Calculated properties

Q: What does sX-LDA give for BrCa4SbTe2 (Cccm)?
A: The threshold energy for strong absorption (10 per micrometer) is 2.417 eV, the reflectivity at 589 nm is 24.59 %, the refractive index n (λ = 589 nm) is 2.955, the 589 nm extinction coefficient is 0.182, the refractive index n (λ = 193 nm) is 1.742 and the 193 nm extinction coefficient is 1.831.

Task: estimate the DFT (PBEsol) result for the point defect Mo_W (site 1 of 2) in Mn3O6W (R-3) (1 of 4 replaced) (remark: not the ground state).
Answer: threshold energy for strong absorption (10 per micrometer) 0.698 eV, reflectivity at 589 nm 16.22 %, refractive index n (λ = 589 nm) 1.989, 589 nm extinction coefficient 0.750, refractive index n (λ = 193 nm) 2.030 and 193 nm extinction coefficient 1.352

Task: estimate the HSE06+D3(BJ) result for Bi2OS2 (P4/nmm).
Answer: threshold energy for strong absorption (10 per micrometer) 1.874 eV, reflectivity at 589 nm 43.32 %, refractive index n (λ = 589 nm) 4.623, 589 nm extinction coefficient 1.004, refractive index n (λ = 193 nm) 1.482 and 193 nm extinction coefficient 2.496

Task: estimate the r2SCAN meta-GGA result for Cd8ZrTi3O16 (P2).
Answer: threshold energy for strong absorption (10 per micrometer) 3.308 eV, reflectivity at 589 nm 16.09 %, refractive index n (λ = 589 nm) 2.340, 589 nm extinction coefficient 0.000, refractive index n (λ = 193 nm) 1.986 and 193 nm extinction coefficient 0.976

Task: estimate the B3LYP result for CuAu-ordered copper indium sulfide.
Answer: threshold energy for strong absorption (10 per micrometer) 2.741 eV, reflectivity at 589 nm 21.14 %, refractive index n (λ = 589 nm) 2.651, 589 nm extinction coefficient 0.340, refractive index n (λ = 193 nm) 2.544 and 193 nm extinction coefficient 1.521
Experimentally, CuInS2 (chalcopyrite, I-42d) has a refractive index of 2.6.

Task: estimate the r2SCAN meta-GGA result for Ag4CuAuV2Te8 (I-4m2).
Answer: threshold energy for strong absorption (10 per micrometer) 1.327 eV, reflectivity at 589 nm 32.87 %, refractive index n (λ = 589 nm) 2.658, 589 nm extinction coefficient 1.567, refractive index n (λ = 193 nm) 1.957 and 193 nm extinction coefficient 1.644

Q: What does HSE03 give for GeLu2O7Sn (Imma)?
A: The threshold energy for strong absorption (10 per micrometer) is 5.966 eV, the reflectivity at 589 nm is 10.79 %, the refractive index n (λ = 589 nm) is 1.978, the 589 nm extinction coefficient is 0.000, the refractive index n (λ = 193 nm) is 2.462 and the 193 nm extinction coefficient is 0.256.

Task: estimate the DFT (PBEsol) result for zinc metastannate (R-3c).
Answer: threshold energy for strong absorption (10 per micrometer) 3.155 eV, reflectivity at 589 nm 16.36 %, refractive index n (λ = 589 nm) 2.339, 589 nm extinction coefficient 0.192, refractive index n (λ = 193 nm) 2.370 and 193 nm extinction coefficient 0.839

Task: estimate the EV93 result for AlBNa2S4 (C2).
Answer: threshold energy for strong absorption (10 per micrometer) 4.735 eV, reflectivity at 589 nm 14.72 %, refractive index n (λ = 589 nm) 2.245, 589 nm extinction coefficient 0.000, refractive index n (λ = 193 nm) 2.354 and 193 nm extinction coefficient 1.669

Q: What does HLE17 give for tetragonal tungsten(VI) oxide (P4/nmm)?
A: The threshold energy for strong absorption (10 per micrometer) is 1.900 eV, the reflectivity at 589 nm is 27.31 %, the refractive index n (λ = 589 nm) is 2.945, the refractive index n (λ = 193 nm) is 1.466 and the 193 nm extinction coefficient is 0.766.
Measurements on WO3 (P21/c) find a refractive index of 2.5 (single crystal, 298 K, mean of principal indices, modified Chaulnes method).

Q: What does DFT (PBEsol) give for Ag3FSe3Te (R3m)?
A: The threshold energy for strong absorption (10 per micrometer) is 1.223 eV, the reflectivity at 589 nm is 27.62 %, the refractive index n (λ = 589 nm) is 2.789, the 589 nm extinction coefficient is 1.028, the refractive index n (λ = 193 nm) is 2.121 and the 193 nm extinction coefficient is 1.560.

Task: estimate the SCAN result for MgGa2SnN4 (Pmm2).
Answer: threshold energy for strong absorption (10 per micrometer) 2.989 eV, reflectivity at 589 nm 19.35 %, refractive index n (λ = 589 nm) 2.540, 589 nm extinction coefficient 0.257, refractive index n (λ = 193 nm) 2.512 and 193 nm extinction coefficient 1.190